Computed values

Calculations on alpha-PtO2 [P-3m1] with GLLB-SC yield a hole mass (harmonic mean over directions) of 2.260 m_e. With GLLB-SC, we obtain for Mg3ZnGe2Si2N8 [P1] a hole mass (harmonic mean over directions) of 1.474 m_e. With PBE+D3(BJ), we obtain for cubic ZnIn2S4 [Fd-3m] a hole mass (harmonic mean over directions) of 0.917 m_e. Calculations on Sc<sub>3</sub>GaBAl<sub>3</sub>N<sub>8</sub> [Pm, #6] with DFT (PBEsol) yield a hole mass (harmonic mean over directions) of 1.575 m_e. With DFT (PBE), we obtain for LaY<sub>2</sub>NbO<sub>7</sub> [Cmcm, #63] a hole mass (harmonic mean over directions) of 1.939 m_e. Calculations on TiSiN<sub>2</sub>O [Cc, #9] with r2SCAN+rVV10 (remark: doubtful) yield a hole mass (harmonic mean over directions) of 2.480 m_e. With DFT (PBE), we obtain for CdZn<sub>5</sub>Te<sub>2</sub>SSe<sub>3</sub> [Cm, #8] a hole mass (harmonic mean over directions) of 0.262 m_e. Calculations on Be2Zn2Se3Te [Pmm2] with DFT (PBE) (remark: doubtful) yield a hole mass (harmonic mean over directions) of 0.454 m_e. With DFT (PBEsol), we obtain for InGa<sub>2</sub>Al<sub>3</sub>As<sub>5</sub>P [Cm, #8] a hole mass (harmonic mean over directions) of 0.200 m_e, a shear modulus (Hill average) of 37.71 GPa, a Young's modulus (Hill average) of 95.90 GPa, a highest zone-centre vibration of the computed cell of 416.8 cm⁻¹ and an energy of mixing from InGa2Al3As6 and InGa2Al3P6 in the Cm structure of 1.734 meV/atom. With DFT (PBEsol), we obtain for a sheet of ordered PtSe$_{0.5}$S$_{0.5}$Te (remark: doubtful) a hole mass (harmonic mean over directions) of 1.250 m_e. With DFT (PBE), we obtain for GeSn3Si2N8 [Pm] (remark: doubtful) a hole mass (harmonic mean over directions) of 2.447 m_e. With DFT (r2SCAN), we obtain for Al<sub>7</sub>Ga<sub>2</sub>P<sub>3</sub>As<sub>6</sub> [Cm, #8] a hole mass (harmonic mean over directions) of 0.269 m_e. With rVV10, we obtain for an atomically thin sheet of 1T-HfS<sub>2</sub> [P-3m1, #164] (2 monolayers) a hole mass (harmonic mean over directions) of 0.269 m_e. Calculations on Cu<sub>3</sub>AgCl<sub>4</sub> [P-43m, #215] with r2SCAN+D3(BJ) yield a hole mass (harmonic mean over directions) of 1.086 m_e. With PBE+D3(BJ), we obtain for an atomically thin sheet of MoSeTe [R3m, #160] (2 monolayers) (remark: doubtful) a hole mass (harmonic mean over directions) of 1.570 m_e. Calculations on CdMgMoWO<sub>8</sub> [P2, #3] with DFT-LDA (remark: doubtful) yield a hole mass (harmonic mean over directions) of 1.582 m_e.